First-principles data

Formula; Symmetry; System; Method; Remark; Result
N₂ molecule at an interstitial site in amorphous InGaZnO with an In:Ga:Zn ratio of 2:1:1; -; averaged over void-adjacent sites; HISS + transition-state theory with r²SCAN prefactors; "a learned potential made the glass; not checked against measurements; a lower hop is often missed; one hop doesn't show how mobile it is"; "log10 of the lowest-barrier hop rate per second for N₂ migration, charge 0, at 100 °C -12.0; log10 of the lowest-barrier hop rate per second for N₂ migration, charge 0, at 250 °C -5.2; log10 of the lowest-barrier hop rate per second for N₂ migration, charge 0, at 400 °C -1.4"
GaAs (gallium arsenide); -; Cu–N defect pair (Cu_Ga–N_As), charge -2, atom: Ga with 1 N at 1.99 Å and 3 As at 2.52 Å, 2.0 Å from the defect; r²SCAN; -; "net Bader charge on Ga in the ground state 0.91 e; Bader charge difference Δq of Ga (defective minus pristine crystal) 0.24 e"
gaseous RhH(SH)Cl(PF3); -; -; ωB97X-D3(BJ); -; electric dipole magnitude 2.84 D
TiCl₃–amidinate bond cleavage in gaseous TiCl₃(Me-amd), releasing Me-amd; -; Me-amd: N,N'-dimethylacetamidinato; r²SCAN-D4//ωB97X-D3(BJ); not checked against measurements; bond dissociation energy (BDE) at 0 K 3.63 eV
Te-doped BAs (F-43m, 5.7×10²⁰ cm⁻³, 1.56% of As sites substituted); -; periodic neutral impurities, r2SCAN lattice of the undoped host, spin-orbit coupling neglected; HSE06 on r²SCAN geometries; not checked against measurements; "change in VBM energy due to doping, with the host atom cores as reference -0.027 eV; Bloch character retained by the valence band edge 100 %; tellurium character of the valence band edge 0.9 %; doping-induced conduction band edge shift (aligned at the host cores) -0.072 eV; fraction of spectral weight preserved at the conduction band edge 99 %; atom-projected weight of Te at the conduction band edge E_C 4.4 %"
reaction NiCp2(g) + 5/16 (CH3)3CNH2(g) → Ni(s) + 35/16 CpH(g) + 5/16 HCN(g); -; -; ωB97M-V with measured sublimation enthalpies; this method missed its lab check; reaction enthalpy ΔH at T = 298 K 0.37 eV
4H-SiC; P6₃mc; Sc–Si defect pair (Sc_Si–Si_C), most favourable atomic arrangement for each defect charge; HSE; "its two charges lie on unlike sites or axes; one charge is only metastable; not checked against measurements"; "(+/3+) defect level above the top of the valence band 0.95 eV; pressure coefficient of the (+3/+1) charge transition level with respect to the valence band edge 22 meV/GPa; d[E_C − ε(+3/+1)]/dP -19 meV/GPa"
polar orthorhombic (Pca21) ZrO2 with Nb on 6.25% of the cation sites and N on 3.12% of the anion sites; -; stress-free, one quasi-random Zr30Nb2O62N2 cell, uniform polarization reversal through the tetragonal structure; r²SCAN+rVV10; -; "mean displacement of the anion sublattice relative to the cation sublattice 0.566 Å; average dynamical charge per anion along the switching path -1.97 e"